Computed values

| compound | symmetry | functional | result |
|---|---|---|---|
| BaCu2Ga2 | C2/c | r²SCAN | abs(C_Q) for Cu 26.6 MHz; highest ν_NQR(Cu) 14.9 MHz; Ga-site V_zz 7.15 ×10²¹ V/m²; asymmetry parameter η of the Ga EFG tensor 0.60; abs(C_Q) for Ga 29.5 MHz; highest ν_NQR(Ga) 15.6 MHz |
| CaOBr2 | Cm | r²SCAN | ΔH_f -1.71 eV/atom |